Computed values

Task: estimate the r²SCAN result for GdFeNi4Si3 [P4/mmm].
Answer: density 7.40 g/cm³, cohesive energy 5.21 eV/atom and states at Fermi level 0.42 per eV per atom

Q: What does r2SCAN+U+rVV10 give for ilmenite-type NiMnO₃?
A: The density is 5.72 g/cm³ and the energy above competing phases is -50 meV/atom.

Task: estimate the r2SCAN+rVV10 result for spinel MgV₂O₄ [Fd3̄m, cubic].
Answer: density 4.32 g/cm³, energy above competing phases 0 meV/atom and cohesive energy 6.09 eV/atom
Experiment gives MgV2O4 (Fd-3m) a density of 4.31 g/cm³ (magnesiocoulsonite).

Task: estimate the r²SCAN result for Na₂C₃O₇ [P2₁, monoclinic].
Answer: density 1.92 g/cm³, energy above competing phases 37 meV/atom and cohesive energy 5.33 eV/atom

Q: What does PBEsol give for Heusler Ru₂NbGa?
A: The density is 10.54 g/cm³ and the states at Fermi level is 0.072 per eV per atom.

Q: What does r2SCAN+U give for LiCoO2 [I41/amd] (no spin)?
A: The density is 5.19 g/cm³.
Experiment gives LiCoO2 (R-3m) a density of 5.03 g/cm³.

Task: estimate the r2SCAN+rVV10 result for Tl₃BeF₅ [Fm3̄m, cubic].
Answer: density 7.27 g/cm³, energy above competing phases 40 meV/atom and cohesive energy 4.15 eV/atom

Task: estimate the r2SCAN+rVV10 result for LiRhSe₂ [P3̄m1, trigonal].
Answer: density 6.27 g/cm³, energy above competing phases -3 meV/atom and cohesive energy 4.07 eV/atom

Task: estimate the r2SCAN+U result for Cs₃CoF₆ [I4/m, tetragonal].
Answer: density 4.57 g/cm³ and energy above competing phases -12 meV/atom

Q: What does r2SCAN+rVV10 give for TlTaO₃ [R3m, rhombohedral]?
A: The density is 10.85 g/cm³, the energy above competing phases is 72 meV/atom and the cohesive energy is 6.29 eV/atom.

Q: What does r2SCAN+rVV10 give for NbSiSe [P4/nmm]?
A: The density is 6.00 g/cm³, the energy above competing phases is 29 meV/atom, the cohesive energy is 5.53 eV/atom and the states at Fermi level is 0.38 per eV per atom.

Task: estimate the PBE result for Sr₃Lu₂O₅Br₂ [I4/mmm, tetragonal].
Answer: density 5.98 g/cm³, energy above competing phases 54 meV/atom and cohesive energy 5.51 eV/atom

Task: estimate the r²SCAN result for BaSeO4 [Cmcm].
Answer: density 4.23 g/cm³, energy above competing phases 35 meV/atom and cohesive energy 4.49 eV/atom

Task: estimate the r²SCAN result for KNa₂AuO₂ [Ibam, orthorhombic].
Answer: density 5.30 g/cm³ and cohesive energy 3.17 eV/atom

Q: What does r2SCAN+rVV10 give for ThZrCl₈ [I4̄, tetragonal]?
A: The density is 4.14 g/cm³, the energy above competing phases is 47 meV/atom and the cohesive energy is 4.61 eV/atom.

Q: What does r²SCAN give for potassium yttrium sulfate [C2, monoclinic]?
A: The density is 3.13 g/cm³ and the cohesive energy is 5.03 eV/atom.

Q: What does r²SCAN give for Sm₃NiAl₃Ge₂ [P6̄2m, hexagonal]?
A: The density is 6.73 g/cm³ and the states at Fermi level is 0.401 per eV per atom.

Q: What does r²SCAN give for Li5AgNb4O8 [R-3m]?
A: The density is 5.74 g/cm³, the energy above competing phases is 27 meV/atom, the cohesive energy is 5.61 eV/atom and the states at Fermi level is 0.04 per eV per atom.

Q: What does r²SCAN give for BaAg(CN)₃ [P4/nmm, tetragonal]?
A: The density is 3.54 g/cm³, the energy above competing phases is 334 meV/atom and the cohesive energy is 5.40 eV/atom.

Q: What does r2SCAN+rVV10 give for BaHAt [Pnma, orthorhombic]?
A: The density is 6.02 g/cm³ and the energy above competing phases is 61 meV/atom.

Task: estimate the r2SCAN+rVV10 result for Li₅PO [P2₁/m, monoclinic].
Answer: density 1.68 g/cm³ and cohesive energy 3.35 eV/atom

Task: estimate the r2SCAN+rVV10 result for rubidium copper trichloride [Pbcn, orthorhombic].
Answer: density 3.44 g/cm³, energy above competing phases 16 meV/atom and cohesive energy 3.22 eV/atom

Task: estimate the optB86b-vdW result for HgGaI₃Br [P1̄, triclinic].
Answer: density 5.54 g/cm³

Task: estimate the r2SCAN+rVV10 result for CsRb₂P [P6₃mc, hexagonal].
Answer: density 3.39 g/cm³, energy above competing phases 3 meV/atom and cohesive energy 1.81 eV/atom

Task: estimate the r²SCAN result for Ta₄FeP [P4/mcc, tetragonal] (spin polarization neglected).
Answer: density 14.39 g/cm³, cohesive energy 7.02 eV/atom and states at Fermi level 0.71 per eV per atom
In the lab, Ta4FeP (Nb4CoSi type, P4/mcc) shows a density of 14.45 g/cm³ (X-ray density, X-ray diffraction).

Task: estimate the r2SCAN+rVV10 result for FeNbMo₂Se₈ [Pmm2, orthorhombic].
Answer: density 6.49 g/cm³, energy above competing phases 46 meV/atom, cohesive energy 4.44 eV/atom and states at Fermi level 0.14 per eV per atom

Task: estimate the r²SCAN result for Na₂MgH₄ [Pbam, orthorhombic].
Answer: density 1.47 g/cm³, energy above competing phases 8 meV/atom and cohesive energy 2.17 eV/atom

Q: What does r2SCAN+rVV10 give for CuFeCl₆ [P2/c, monoclinic]?
A: The density is 3.00 g/cm³ and the cohesive energy is 2.95 eV/atom.

Task: estimate the r2SCAN+rVV10 result for NaOH [P21/c].
Answer: density 2.32 g/cm³, energy above competing phases -145 meV/atom and cohesive energy 3.58 eV/atom
In experiments on NaOH (Cmcm), the density is 2.03 g/cm³ and the cohesive energy is 999.75 kJ/mol, or 3.4539 eV per atom (298 K).

Q: What does r²SCAN give for TcAl [P4/mmm, tetragonal]?
A: The density is 7.29 g/cm³ and the states at Fermi level is 0.781 per eV per atom.

Q: What does r2SCAN+rVV10 give for Tl₂SnSb₂Se₆ [P3̄, trigonal]?
A: The density is 6.31 g/cm³, the energy above competing phases is 20 meV/atom and the cohesive energy is 3.11 eV/atom.

Task: estimate the r2SCAN+rVV10 result for CuTaS₃ [Pnma, orthorhombic].
Answer: density 5.82 g/cm³ and cohesive energy 5.26 eV/atom